[r²SCAN+rVV10] unsupported 6-cation-layer (001) slab cleaved from ferroelectric o-Hf0.5Zr0.5O2 (Pca21), polar axis c, Hf and Zr in alternate planes, 1×2 cell, with 2 × (OH⁻ added on the positive face and H⁺ added on the negative face), doped with 1 Y for Hf and 1 interstitial H per 53 Å² cell, dopants in the outermost cation layer at the polarization's negative face (remark: not checked against measurements): ΔE_sol for host + bixbyite Y2O3 + H2O → doped host + monoclinic HfO2 = -1.775 eV per Y
[r²SCAN+rVV10] unsupported 6-cation-layer (111) slab cleaved from ferroelectric o-ZrO2 (Pca21), c as the polar axis, (1×2) cell, adsorbates: 2 OH⁻ (positive face) and 2 H⁺ (negative face), defects per 92 Å² cell: 2 Y_Zr and 1 V_O, dopant site: outermost cation layer at the negative polar face (remark: not checked against measurements; includes a lasting rearrangement of the host): E_sol (from bixbyite Y2O3, releasing m-ZrO2) = -0.617 eV per Y
[r²SCAN on r²SCAN+rVV10 geometries] a free-standing (111) film of 6 cation layers cut from polar orthorhombic (Pca21) HfO2, polar axis c, with 1 × (OH⁻ added on the positive face and H⁺ added on the negative face), doped with 2 Y for Hf and 1 O vacancy per 45 Å² cell, dopants in the outermost cation layer at the polarization's positive face (remark: not checked against measurements; includes a lasting rearrangement of the host): E_sol (from bixbyite Y2O3, releasing m-HfO2) = -0.897 eV per Y